Q: What does r²SCAN+rVV10 give for AuSbS (Pnma, No. 62)?
A: The bulk modulus is 59 GPa.

Q: What does r²SCAN+rVV10 give for orthorhombic iron disulfide?
A: The bulk modulus is 161 GPa.
Experimentally, FeS2 (Pnnm) has a bulk modulus of 146.5 GPa (marcasite, 298 K, DAC XRD compression).

Task: estimate the r²SCAN+rVV10 result for BaGaGe₂As₃ (Pnma, No. 62).
Answer: bulk modulus 43 GPa

Q: What does r²SCAN+rVV10 give for Sb₈Te₃ (R-3m, No. 166)?
A: The bulk modulus is 36 GPa.